Computed values

With ωB97X-D3(BJ), we obtain for gaseous V(NtBu)Br3⁺ (doublet, cation of: tribromo(tert-butylimido)vanadium) a Hirshfeld charge on the V atom of 0.34 e, a Hirshfeld charge on the tert-butylimido ligand of 0.36 e, a least positive Hirshfeld charge on one Br atom of 0.07 e, a most positive Hirshfeld charge on one Br atom of 0.17 e, a Hirshfeld spin population on the V atom of -0.10 and a Hirshfeld spin population on the tert-butylimido ligand of 0.73.